Computed values

Q: What does DD-r2SCAN give for a Sn-vacancy complex (Sn_C–V_C) in cubic diamond (C) (total magnetization (μB): 1 for q = -1, 0 for q = -2)?
A: The transition level above valence band (-1/-2) is 3.20 eV and the transition level below conduction band (-1/-2) is 2.39 eV.

Task: estimate the r2SCAN meta-GGA result for C on Al's site next to Si on Al's site in α-Al2O3 (R-3c) (in its lowest form at each charge) (remark: not checked against measurements).
Answer: transition level above valence band (+2/+1) 3.46 eV, pressure coefficient of the transition level's height above the valence band (+2/+1) -18 meV/GPa and pressure coefficient of the transition level's depth below the conduction band (+2/+1) 68 meV/GPa

Task: estimate the DD-RSH-CAM result for a W interstitial defect (W_i) in stibnite Sb2S3 (No. 62) (remark: a lower state may be missing; spin-orbit coupling matters here, and is left out; less sure for a partly filled d or f shell; this method missed its lab check).
Answer: transition level above valence band (+5/+3) 0.77 eV, transition level below conduction band (+5/+3) 1.04 eV, transition level above valence band (-1/-2) 1.43 eV and transition level below conduction band (-1/-2) 0.38 eV

Task: estimate the HSE06 hybrid DFT result for a Zn atom occupying an Al lattice site next to a N monovacancy (Zn_Al–V_N) in w-AlN (total magnetization (μB): 0 for q = +2, 1 for q = +1).
Answer: transition level above valence band (+2/+1) 1.39 eV and transition level below conduction band (+2/+1) 4.20 eV

Q: What does r2SCAN+rVV10 + spin-orbit coupling give for WS2 (2H, freestanding monolayer, 4% biaxial tension) with P in place of one S atom (remark: such values missed their lab check)?
A: The transition level above valence band (0/-1) is 0.47 eV, the transition level below conduction band (0/-1) is 0.51 eV and the transition level relative to the vacuum level (0/-1) is -5.20 eV.

Task: estimate the rev-vdW-DF2 result for Sn_W with adjacent adsorbed H in monolayer 2H-WSe2 without substrate (remark: the same atoms are lower as another defect; such values missed their lab check).
Answer: transition level above valence band (+1/0) 0.01 eV, transition level below conduction band (+1/0) 1.59 eV, transition level relative to the vacuum level (+1/0) -5.31 eV, transition level above valence band (0/-1) 0.84 eV, transition level below conduction band (0/-1) 0.75 eV and transition level relative to the vacuum level (0/-1) -4.47 eV

Q: What does HISS give for a Si antisite on the C site next to a F interstitial defect (Si_C–F_i) in 4H-SiC (at the k site of C, total magnetic moment 0 μ_B for q = +3 and 1 μ_B for q = +2) (remark: one charge is never the lowest (negative U); this method missed its lab check)?
A: The transition level above valence band (+3/+2) is 1.31 eV and the transition level below conduction band (+3/+2) is 2.37 eV.

Q: What does HSE06 hybrid DFT give for Se on Si's site next to Se on Si's site in diamond cubic Si (Fd-3m) (in its lowest form at each charge)?
A: The transition level above valence band (+1/0) is 1.00 eV, the pressure coefficient of the transition level's height above the valence band (+1/0) is -11 meV/GPa and the pressure coefficient of the transition level's depth below the conduction band (+1/0) is -7 meV/GPa.

Q: What does DD-RSH-CAM give for a C atom occupying a Se lattice site (C_Se) in ordered Mg0.125Zn0.875Se (No. 216) (ordered alloy, 16e Wyckoff site, mixed Zn3Mg1 coordination shell, average bond length 2.47 Å) (remark: a charge may not be stable)?
A: The transition level above valence band (+2/+1) is 0.58 eV, the transition level below conduction band (+2/+1) is 2.62 eV, the transition level above valence band (+1/0) is 0.64 eV and the transition level below conduction band (+1/0) is 2.56 eV.

Task: estimate the DD-r2SCAN result for a N atom occupying an O lattice site (N_O) in bixbyite In2O3 (total magnetization (μB): 0 for q = +1, 1 for q = 0) (remark: one charge is never the lowest (negative U)).
Answer: transition level above valence band (+1/0) 1.66 eV and transition level below conduction band (+1/0) 1.86 eV

Task: estimate the DD-r2SCAN result for a C atom occupying an O lattice site next to a Ga atom occupying a Zr lattice site (C_O–Ga_Zr) in monoclinic ZrO2 (most favourable atomic arrangement for each defect charge) (remark: its two charges lie on unlike sites or axes; not checked against measurements).
Answer: transition level above valence band (+1/-3) 3.85 eV, pressure coefficient of the transition level's height above the valence band (+1/-3) 21 meV/GPa and pressure coefficient of the transition level's depth below the conduction band (+1/-3) -20 meV/GPa

Task: estimate the G₀W₀@r2SCAN + r2SCAN relaxation energies result for a Ru atom occupying a Zn lattice site (Ru_Zn) in ordered Mg0.5Zn0.5O (No. 26) (chemically ordered alloy) (remark: less sure for a partly filled d or f shell; an unsure finite-size correction; the host's gap may be too narrow; a doubtful quasiparticle; not converged with the cell's size; not checked against measurements).
Answer: transition level above valence band (+3/+2) 0.81 eV